First-principles data

CaH$_{4}$Se$_{2}$Br$_{2}$ (C2/m) by hybrid DFT (HSE06) => average of the 2 shortest interatomic distances from the Se site 1.465 Å